Computed values

Task: estimate the HSE12 result for intermetallic Ti4MoCo3 (P4/mmm, tetragonal).
Answer: lowest q = 0 optical phonon frequency ν_opt (minus sign if imaginary) 71.71 cm⁻¹

Q: What does PBEsol give for LuGaCO (R-3m, rhombohedral)?
A: The lowest q = 0 optical phonon frequency ν_opt (minus sign if imaginary) is 64.99 cm⁻¹, the one-third of the trace of the high-frequency dielectric tensor is 8.266 and the n∞ (orientational average) is 2.875.

Task: estimate the r2SCAN result for NaSrInF6 (P312).
Answer: lowest q = 0 optical phonon frequency ν_opt (minus sign if imaginary) 69.33 cm⁻¹

Task: estimate the PBEsol result for NbMoPt4 (Pmmm).
Answer: lowest q = 0 optical phonon frequency ν_opt (minus sign if imaginary) 78.47 cm⁻¹